Simulation summary

At the PET-OMAD-S (machine-learned potential) level, tetragonal ordered AlAs0.75Sb0.25 [P-4m2, tetragonal] shows a stiffness matrix element C44 of 43.86 GPa, a Hill-averaged Poisson ratio of 0.270, a hardness (Vickers, empirical estimate) of 5.023 GPa, a longitudinal sound velocity vl (polycrystalline) of 5.224 km s⁻¹, a S-wave velocity of the polycrystalline material of 2.931 km s⁻¹ and an elastic-constant Debye temperature TD of 335.0 K. According to PBEsol, cubic YAuAgAl [F-43m, cubic] has a stiffness matrix element C44 of 11.86 GPa, a Drude ħω_p (rms average over x, y and z) of 5.122 eV, a ρ0λ averaged over transport directions of 14.04 10⁻¹⁶ Ω m², a Hill-averaged Poisson ratio of 0.440, a longitudinal sound velocity vl (polycrystalline) of 3.666 km s⁻¹ and a S-wave velocity of the polycrystalline material of 1.203 km s⁻¹. According to PET-OMat-S (machine-learned potential), tetragonal WRu3In2 [P4/mmm, tetragonal] has a stiffness matrix element C44 of 89.63 GPa, a Hill-averaged Poisson ratio of 0.325, a longitudinal sound velocity vl (polycrystalline) of 4.814 km s⁻¹, a S-wave velocity of the polycrystalline material of 2.453 km s⁻¹ and an elastic-constant Debye temperature TD of 322.7 K. According to SevenNet-l3i5 (machine-learned potential), tetragonal TiPtO4 [I4_1md, tetragonal] has a stiffness matrix element C44 of 82.24 GPa, a Hill-averaged Poisson ratio of 0.355, a longitudinal sound velocity vl (polycrystalline) of 6.483 km s⁻¹, a S-wave velocity of the polycrystalline material of 3.076 km s⁻¹ and an elastic-constant Debye temperature TD of 461.3 K. At the PBEsol level, rhombohedral SrCdC2N4 [R-3m, rhombohedral] (1/1 superlattice) shows a stiffness matrix element C44 of 9.40 GPa, a Hill-averaged Poisson ratio of 0.393, a longitudinal sound velocity vl (polycrystalline) of 5.073 km s⁻¹, a S-wave velocity of the polycrystalline material of 2.128 km s⁻¹ and an elastic-constant Debye temperature TD of 291.0 K. According to PBEsol, tetragonal ZrTiMo [I4mm, tetragonal] has a stiffness matrix element C44 of -12.34 GPa, a Drude ħω_p (rms average over x, y and z) of 4.429 eV, an unscreened plasma energy in the basal plane of 4.961 eV, a c-axis unscreened plasma energy of 3.104 eV, a ρ0λ averaged over transport directions of 7.441 10⁻¹⁶ Ω m² and an ab-plane ρ × λ of 6.064 10⁻¹⁶ Ω m². At the MACE-MPA-0 (machine-learned potential) level, hexagonal Sr3ZnAl3Si2 [P-62m, hexagonal] shows a stiffness matrix element C44 of 35.94 GPa, a Hill-averaged Poisson ratio of 0.264, a longitudinal sound velocity vl (polycrystalline) of 4.798 km s⁻¹, a S-wave velocity of the polycrystalline material of 2.719 km s⁻¹ and an elastic-constant Debye temperature TD of 316.8 K. At the PET-OMAD-S (machine-learned potential) level, tetragonal CaRuSi2 [P4/mmm, tetragonal] shows a stiffness matrix element C44 of 72.95 GPa, a Hill-averaged Poisson ratio of 0.268, a longitudinal sound velocity vl (polycrystalline) of 6.151 km s⁻¹, a S-wave velocity of the polycrystalline material of 3.466 km s⁻¹ and an elastic-constant Debye temperature TD of 455.9 K.